Calculations on Hg2Zn5S5Te2 (R3m) with PET-OMat-S (machine-learned potential) yield an elastic modulus C44 of 19.91 GPa, a Poisson's ratio (Voigt–Reuss–Hill average) of 0.314, a polycrystalline longitudinal sound velocity of 3.865 km/s, a polycrystalline transverse sound velocity of 2.013 km/s and an elastic Debye temperature θ_D of 230.3 K.
Calculations on Rh3Hg2Sb (P-3m1) with SevenNet-l3i5 (machine-learned potential) (remark: doubtful: the cell is unstable against strain in DFT) yield an elastic modulus C44 of 13.30 GPa, a Poisson's ratio (Voigt–Reuss–Hill average) of 0.453, a polycrystalline longitudinal sound velocity of 3.783 km/s, a polycrystalline transverse sound velocity of 1.107 km/s and an elastic Debye temperature θ_D of 145.0 K.
With HSE06 hybrid DFT, we obtain for MgZrAuPd (F-43m) an elastic modulus C44 of 37.05 GPa, a Poisson's ratio (Voigt–Reuss–Hill average) of 0.383, a polycrystalline longitudinal sound velocity of 4.186 km/s, a polycrystalline transverse sound velocity of 1.820 km/s and an elastic Debye temperature θ_D of 233.4 K.
Calculations on Hg3S2Te (R3m) with PET-OMAD-S (machine-learned potential) yield an elastic modulus C44 of 9.71 GPa, a Poisson's ratio (Voigt–Reuss–Hill average) of 0.389, a polycrystalline longitudinal sound velocity of 2.890 km/s, a polycrystalline transverse sound velocity of 1.232 km/s and an elastic Debye temperature θ_D of 136.2 K.
With PET-OMat-S (machine-learned potential), we obtain for LaPtSiN (P4/nmm) an elastic modulus C44 of 76.08 GPa, a Poisson's ratio (Voigt–Reuss–Hill average) of 0.328, a polycrystalline longitudinal sound velocity of 4.799 km/s, a polycrystalline transverse sound velocity of 2.427 km/s and an elastic Debye temperature θ_D of 315.5 K.
With PET-OMat-S (machine-learned potential), we obtain for Mg2PtZn3 (R-3m) an elastic modulus C44 of 55.91 GPa, a Poisson's ratio (Voigt–Reuss–Hill average) of 0.256, a polycrystalline longitudinal sound velocity of 4.623 km/s, a polycrystalline transverse sound velocity of 2.647 km/s and an elastic Debye temperature θ_D of 344.9 K.
Calculations on NiAg4Cu2 (I4/mmm) with SevenNet-0 (machine-learned potential) yield an elastic modulus C44 of 45.06 GPa, a Poisson's ratio (Voigt–Reuss–Hill average) of 0.388, a polycrystalline longitudinal sound velocity of 3.772 km/s, a polycrystalline transverse sound velocity of 1.613 km/s and an elastic Debye temperature θ_D of 213.0 K.
With GGA-PBEsol, we obtain for Cd3Hg2STe4 (R3m) an elastic modulus C44 of 12.08 GPa, a Poisson's ratio (Voigt–Reuss–Hill average) of 0.356, a polycrystalline longitudinal sound velocity of 3.075 km/s, a polycrystalline transverse sound velocity of 1.454 km/s and an elastic Debye temperature θ_D of 152.9 K.